First-principles data

free-standing (101) slab of tetragonal (P42/nmc) HfO<sub>2</sub> with 6 cation layers, indexed on a 3.6 × 3.6 × 5.2 Å cell, 1×2 cell, bare, doped with 2 Al for Hf and 1 O vacancy per 89 Å² cell, dopants in the middle layers
functional: one-shot HSE06 on r²SCAN+rVV10 orbitals and geometries
remark: not checked against measurements; the doped film is only metastable
dopant solution energy with corundum Al2O3 and monoclinic HfO<sub>2</sub> as reservoirs: 0.754 eV per Al

a free-standing (-111) film of 6 cation layers cut from monoclinic (P21/c) ZrO2, bare, doped with 1 Al for Zr and 1 interstitial H per 44 Å² cell, dopants in the middle layers
functional: one-shot HSE06 on r²SCAN+rVV10 orbitals and geometries
remark: not checked against measurements
dissolution energy of aluminium from α-alumina and H<sub>2</sub>O, with monoclinic ZrO<sub>2</sub> as by-product: 1.217 eV per Al